Computed values

Formula & Symmetry & Method & Result \\
\hline
YRhAu$_{2}$ & P4/mmm, #123 & WC+SOC & calculated E$_{g}$ 0.00 eV \\
Ti$_{2}$CuAl$_{3}$ & Cmmm, #65 & PET-OMat-S (machine-learned potential) & lowest Γ-point phonon frequency excluding acoustic modes (imaginary reported as negative) 133.4 1/cm \\